α-LiGaO<sub>2</sub> (R-3m, #166) | HSE | computed minimum direct energy gap 6.12 eV; vs experiment: LiGaO2 (orthorhombic, Pna21): band gap 5.6 eV